Simulation summary

With optPBE-vdW, we obtain for Mg$_2$Ti$_3$GaO$_8$ [R-3m] (fixed Mg$_2$Al$_3$GaO$_8$ cell) a DOS near E$_F$ (about ±0.4 eV) of 0.442 states/eV per atom.